Computed values

DFT (PBE) run on Ag1 Au1 Cd2 (space group Fm-3m), (331) slab finished: surface energy γ = 0.70 J/m²
r2SCAN+rVV10 run on RbTa3SnSb4 (space group P6/mmm) finished: enthalpy of formation = -0.26 eV atom⁻¹